DFT results

Q: What does HSE06 on r²SCAN+rVV10 geometries give for zb-AlN:Lu with Lu on 41.7% of cation sites (cell and ions relaxed to zero stress, single Al<sub>28</sub>Lu<sub>20</sub>N<sub>48</sub> SQS cell) (remark: this method missed its lab check)?
A: The computed band gap E<sub>g</sub> (counting any defect levels) is 3.7 eV.

Task: estimate the HSE06 on r²SCAN+rVV10 geometries result for a bilayer van der Waals heterostructure of ZrSe<sub>2</sub> on GaSe in the antiparallel AbbA BaC configuration (bottom-up stacking notation, uppercase anions, strained into a commensurate 1×1 cell) (remark: not checked against measurements).
Answer: computed band gap E<sub>g</sub> 1.1 eV

Q: What does DD-PBE0 on r²SCAN+rVV10 geometries give for CaZrO<sub>3</sub> crystallized in a perovskite lattice ((001)-oriented film under -3% biaxial strain, space group P21/m) (remark: not checked against measurements)?
A: The computed band gap E<sub>g</sub> is 6.1 eV.

Task: estimate the optB86b-vdW result for a 5-layer stack of BN in Ab Ca Ab Ca Ac stacking (stacking listed bottom to top, anions in uppercase) (remark: not checked against measurements).
Answer: computed band gap E<sub>g</sub> 4.3 eV

Q: What does PBEsol give for rock salt Al0.67Sc0.33N with Gd on 12.5% of the cation sites (stress-free, one quasi-random Al26Sc16Gd6N48 cell) (remark: the same calculation in HSE06 missed its lab check; 4f levels left out)?
A: The computed band gap E<sub>g</sub> (counting any defect levels) is 0.8 eV.

Q: What does HSE06 on r²SCAN+rVV10 geometries give for polar orthorhombic ZrO<sub>2</sub> whose cation sites are 6.25% Al and 3.12% Ge, with 1.56% of the O sites vacant to compensate (unstressed, one Zr<sub>29</sub>Al<sub>2</sub>GeO<sub>63</sub> SQS, uniform polarization inversion, SA-type oxygen displacement across the cation planes, Pbcm structure on the path) (remark: the polar phase is strongly distorted)?
A: The computed band gap E<sub>g</sub> (at the transition state) is 4.8 eV.

Task: estimate the HSE06 on r²SCAN+rVV10 geometries result for polar orthorhombic ZrO<sub>2</sub> (space group 29) with cation-site In at 6.25% and compensating O vacancies on 1.56% of the O sublattice (stress-free cell, one SQS of composition Zr<sub>30</sub>In<sub>2</sub>O<sub>63</sub>, uniform +P to -P reversal, polar ↔ spacer layers).
Answer: computed band gap E<sub>g</sub> (at the transition state) 5.1 eV

Q: What does HSE06 on r²SCAN+rVV10 geometries give for polar Pca2₁ ZrO<sub>2</sub> with cation-site fractions of 12.5% Al and 12.5% Nb (stress-free, single Zr<sub>24</sub>Al<sub>4</sub>Nb<sub>4</sub>O<sub>64</sub> special quasirandom structure, lowest-barrier path found without constraints for polarization reversal in 32 formula units)?
A: The computed band gap E<sub>g</sub> (at the transition state) is 4.5 eV.

Q: What does HSE06 on r²SCAN+rVV10 geometries give for antipolar orthorhombic (Pbca) HfO2 with Ba on 3.12% of the cation sites and compensating vacancies on 1.56% of the O sites (clamped to the polar phase's (111) plane at 0% biaxial strain, in its own lowest orientation, one quasi-random Hf31BaO63 cell) (remark: not checked against measurements)?
A: The computed band gap E<sub>g</sub> (counting any defect levels) is 5.8 eV.

Q: What does LDA give for non-polar orthorhombic (Pbcn) HfO2 with Ce on 6.25% of the cation sites (clamped to the polar phase's (001) plane at +2% biaxial strain, in its own lowest orientation, one quasi-random Hf30Ce2O64 cell) (remark: not checked against measurements)?
A: The computed band gap E<sub>g</sub> (counting any defect levels) is 2.0 eV.

Q: What does HSE06 on r²SCAN+rVV10 geometries give for polar orthorhombic Hf<sub>0.5</sub>Zr<sub>0.5</sub>O<sub>2</sub> (space group 29) with cation-site Sr at 3.12% and compensating O vacancies on 1.56% of the O sublattice ((001) layer biaxially strained by +2%, one Zr<sub>16</sub>Hf<sub>15</sub>SrO<sub>63</sub> quasirandom cell, no configurational averaging) (remark: not checked against measurements)?
A: The computed band gap E<sub>g</sub> (counting any defect levels) is 5.0 eV.

Task: estimate the HSE06 on r²SCAN+rVV10 geometries result for a stack of MoSe2, WSe2 and WSe2 (bottom to top) in AbA BcB AbA stacking (sites lettered from the bottom, anions in capitals, strained to a common lattice) (remark: not checked against measurements).
Answer: computed band gap E<sub>g</sub> 1.5 eV

Task: estimate the r²SCAN+rVV10 result for rock-salt Zn<sub>0.67</sub>Mg<sub>0.33</sub>O with 4.17% of the cations replaced by Na and 2.08% of the O atoms removed for charge neutrality (cell and ions relaxed to zero stress, single Zn<sub>30</sub>Mg<sub>16</sub>Na<sub>2</sub>O<sub>47</sub> SQS cell) (remark: the same calculation in HSE06 missed its lab check).
Answer: computed band gap E<sub>g</sub> (counting any defect levels) 1.8 eV

Task: estimate the HSE06 on r²SCAN+rVV10 geometries result for rutile TiO<sub>2</sub> codoped with 2 La_Ti and 2 F_O per 8 f.u. (lowest in energy of the arrangements tried, cell shape and volume relaxed, space group P1) (remark: not checked against measurements; the rutile cell is partly reconstructed).
Answer: computed band gap E<sub>g</sub> 4.3 eV

Q: What does HSE06 on r²SCAN+rVV10 geometries give for w-GaN:Lu with Lu at 16.7% of cation sites (σ = 0, Ga<sub>40</sub>Lu<sub>8</sub>N<sub>48</sub> SQS (one configuration), homogeneous P reversal, wurtzite → h-BN-like → inverted wurtzite)?
A: The computed band gap E<sub>g</sub> (at the transition state) is 2.4 eV.

Q: What does HSE06 on r²SCAN+rVV10 geometries give for Te-doped brookite TiO<sub>2</sub> (3 Te on Ti sites per 8 f.u.) (single SQS, zero stress, space group P1) (remark: not checked against measurements; the brookite cell's phonons weren't tested)?
A: The computed band gap E<sub>g</sub> is 3.9 eV.

Q: What does HSE06 give for polar orthorhombic (Pca21) ZrO2 with Nd on 12.5% of the cation sites and compensating vacancies on 3.12% of the O sites (stress-free, one quasi-random Zr28Nd4O62 cell) (remark: not checked against measurements; the polar phase is strongly distorted; 4f levels left out)?
A: The computed band gap E<sub>g</sub> (counting any defect levels) is 5.3 eV.

Task: estimate the LDA result for AlN in the flat-layer P6_3/mmc-type hexagonal structure (planarity imposed), cation sites 18.8% occupied by Zr and 6.25% vacant for charge neutrality (cell and ions relaxed to zero stress, single Al<sub>36</sub>Zr<sub>9</sub>N<sub>48</sub> SQS cell) (remark: the same calculation in HSE06 missed its lab check).
Answer: computed band gap E<sub>g</sub> (counting any defect levels) 1.7 eV

Q: What does HSE06 on r²SCAN+rVV10 geometries give for wurtzite AlN with La on 16.7% of the cation sites ((0001) film at -3% biaxial strain, one quasi-random Al40La8N48 cell) (remark: this method missed its lab check)?
A: The computed band gap E<sub>g</sub> (counting any defect levels) is 3.6 eV.

Task: estimate the r2SCAN result for w-AlN:B with B at 25% of cation sites (cell and ions relaxed to zero stress, single Al<sub>36</sub>B<sub>12</sub>N<sub>48</sub> SQS cell) (remark: the same calculation in HSE06 missed its lab check).
Answer: computed band gap E<sub>g</sub> (counting any defect levels) 4.4 eV

Task: estimate the PBEsol result for Mg+Si co-substituted rocksalt AlN (cation-site fractions: 16.7% Mg, 16.7% Si) (cell and ions relaxed to zero stress, single Al<sub>32</sub>Mg<sub>8</sub>Si<sub>8</sub>N<sub>48</sub> SQS cell) (remark: the same calculation in HSE06 missed its lab check).
Answer: computed band gap E<sub>g</sub> (counting any defect levels) 3.6 eV

Q: What does r²SCAN+rVV10 give for an (010)-oriented 180° domain boundary in polar orthorhombic HfO<sub>2</sub>, space group Pca2_1 (with the tetragonal pattern reversed and the polar layers in register, which is locally Pbca, strained across the polar axis by -3% along a and 0% along b) (remark: not checked against measurements)?
A: The computed band gap E<sub>g</sub> (of a single domain, on the supercell's k-mesh) is 4.9 eV, the computed band gap E<sub>g</sub> (with the walls, on the supercell's k-mesh) is 4.8 eV, the VBM energy measured from the VBM of a single domain is -0.02 eV and the CBM shift with respect to the single domain is -0.10 eV.

Task: estimate the LDA result for polar orthorhombic (Pca21) ZrO<sub>2</sub> (on a (111) polar-phase template at +1% epitaxial strain, each phase in its own minimum-energy orientation) (remark: not checked against measurements).
Answer: computed band gap E<sub>g</sub> 3.9 eV

Task: estimate the PBEsol result for co-substituted orthorhombic HfO<sub>2</sub> (space group Pbcn, No. 60) with cation-site occupancies of 6.25% La and 6.25% Al and 3.12% of the O sublattice unoccupied to balance the charge (cell and ions relaxed to zero stress, single Hf<sub>28</sub>La<sub>2</sub>Al<sub>2</sub>O<sub>62</sub> SQS cell) (remark: not checked against measurements).
Answer: computed band gap E<sub>g</sub> (counting any defect levels) 4.1 eV